formula  space group  case  theory  remark  result
GaN  -  F-Ge pair (F_i–Ge_Ga), charge 0, Cs symmetry, local vibrational mode: the 2nd highest of 8 found about its light atoms  RPBE at r2SCAN's lattice  further local modes may be missing  ω_harm 790 cm-1
reconstructed β-Si3N4(0001) without any termination  -  one impact of a neutral 25 eV O atom, incident along the normal, aimed at a point 0.1 Å from the highest Si atom, on a line that passes 0.10 Å from Si 0.6 Å below the top and 1.66 Å from N at the top, slab at 0 K  RPBE on r2SCAN geometries  not checked against measurements; one trajectory, not a mean  post-impact energy of the relaxed slab and all species leaving it, kinetic energy excluded, with respect to the original slab and the isolated projectile 3.25 eV
single W atom adsorbed on bare Ge(100) in the p(2×2) asymmetric-dimer reconstruction  -  including any reaction with the surface  rev-vdW-DF2  the same calculation in r2SCAN+rVV10 missed its lab check; may include a change of the surface itself; an atom lies within the surface; it reacts with the surface, and a lower structure may well be missing  adsorption energy relative to the isolated gas-phase atom (positive = exothermic) 7.03 eV
anatase TiO2  I4_1/amd  N-F pair (N_O–F_O), charge +1, spin 1/2, about Cs symmetry, nucleus: O with 3 Ti at 1.81 to 2.06 Å, 2.55 Å from the atom with the most spin  r2SCAN on HSE06 geometries  this charge is never the stable one  ¹⁷O NQCC 0.77 MHz; Voronoi spin population of the atom 0.012 electrons
amorphous In-Zn oxide (In:Zn = 2:1)  -  O atom (bonded to 2 In and 1 Zn; 3.56 Å from the defect) at an O vacancy with one H 4.4 Å away (charge -1; as H on metal; the missing O was bonded to 2 In and 2 Zn; the metals nearest to the vacant site are In at 1.8 Å, In at 2.0 Å, Zn at 2.2 Å, Zn at 3.2 Å and In at 3.5 Å)  r²SCAN  not checked against measurements; a learned potential made the glass; the structure isn't a minimum in HSE06; it may ionize in a larger cell; metals trap two of the electrons, and in HSE06 such forms are almost never as stable as charge +1; without the cell's charged background, about 0.2 eV higher per unit of positive charge; with the core hole its sign may differ  O 1s BE shift (initial state only) vs. mean O BE of the defect-free film -0.20 eV; initial-state contribution to the O 1s binding energy shift, referenced to the same atom with no defect present -0.09 eV
HfSiO4  I41/amd  Y on Hf's site next to Y on Hf's site, charge 0, spin 1, about C2h symmetry, nucleus: Hf with 8 O at 2.10 to 2.30 Å, 4.14 Å from the atom with the most spin, mean of 2 alike  HSE06  -  Voronoi spin population of the atom 0.000 electrons
bare Ir(111)  -  band of the symmetric C-H stretch of CH3 bonded to Si (3 modes per cell) at the reacting site before the step Cl* + SiMe3* → SiMe3Cl (earlier: SiMe3Cl dissociates at its bond to Cl), 1.0 nm² cell  PBEsol  such values missed their lab check in r2SCAN+rVV10  intensity-weighted band center in the harmonic approximation 2905 cm-1
InGaZnO4 (R3m) with Zr on 4% of the Zn sites (4.9×10²⁰ cm⁻³)  -  crystal with Ga and Zn in separate layers, periodic array of neutral dopants, at the undoped r2SCAN lattice, no spin-orbit coupling  TASK on r2SCAN geometries  not checked against measurements  Ω_cell × rms electron–dopant matrix element M_kk′ for k and k′ 0.50 Å⁻¹ apart at 0.80 eV from the band edge 65 eV Å³
a-In–Ga–Zn–O with cation ratio In:Ga:Zn = 3:2:1  -  O vacancy with one H 3.4 Å away (charge 0; as H on metal; the missing O was bonded to 2 In and 2 Ga; the metals nearest to the vacant site are Ga at 1.9 Å, In at 2.0 Å, Zn at 2.2 Å, Ga at 2.9 Å and Zn at 3.7 Å)  HSE06 on r2SCAN geometries  not checked against measurements; a learned potential made the glass; this form is never the stable one in HSE06  standard deviation of the complete electron paramagnetic resonance line shape from hyperfine coupling to indium, gallium and hydrogen nuclei 69.9 mT; second-moment width √M_2 of the full In, Ga and H ESR hyperfine envelope omitting the nucleus with the largest share of M_2 42.3 mT; participation ratio (PR) of the spin density as a fraction of a roughly 170-atom cell 0.037
cubic In2O3  -  N-Ga pair (N_O–Ga_In), charge 0, spin 1/2, on the In site with 6 O at a mean 2.19 Å, about C1 symmetry, nucleus: N with 1 Ga at 2.00 Å and 3 In at 2.18 to 2.49 Å, part of the defect and with the most spin  HSE06  -  ¹⁴N isotropic hyperfine coupling constant 24.9 MHz; ¹⁴N dipolar HFCC A_dip (A∥ = A_iso + 2A_dip) 37.0 MHz; ¹⁴N nuclear quadrupole coupling constant 4.96 MHz; EFG asymmetry (V_xx − V_yy)/V_zz 0.23; Voronoi spin population of the atom 0.839 electrons; PAW-sphere s spin population of the atom 0.019 electrons
a-In–Ga–Zn–O with cation ratio In:Ga:Zn = 1:1:4  -  Zn atom (bonded to 4 O; 2.97 Å from the defect) at interstitial H (charge +1; as a hydroxyl; nearest metals Zn at 2.4 Å, Ga at 2.4 Å, Zn at 2.6 Å, In at 2.7 Å and Ga at 2.8 Å)  HSE06 on r2SCAN geometries  such values missed their lab check; a learned potential made the glass; includes a lasting rearrangement of the glass  ⁶⁷Zn quadrupole coupling constant (C_Q) 11.7 MHz
MgO  -  Zr-for-Mg substitution (Zr_Mg), charge +1, spin 1/2, about D4h symmetry, nucleus: O with 5 Mg at 2.06 to 2.14 Å and 1 Zr at 2.18 Å, 2.18 Å from the atom with the most spin, mean of 4 alike  r2SCAN on HSE06 geometries  in a test radical the isotropic part was over 25% off the all-electron value  isotropic ¹⁷O HFCC -6.32 MHz; uniaxial hyperfine constant b of the oxygen-17 nucleus (A∥ = a + 2b) -6.84 MHz